DFT (LDA) predicts that the Au_Ag defect in Zr2AgSe4 (I4_1/amd) (sublattice concentration 1/4) has a density of electronic states g(E) within roughly 0.4 eV on either side of the Fermi level of 0.451 states/eV per atom.
DFT-HSE06 gives the V_Pt[0] defect in Pt2Te3 (R-3c) (30-atom simulation cell) a density of electronic states g(E) within roughly 0.4 eV on either side of the Fermi level of 0.379 states/eV per atom.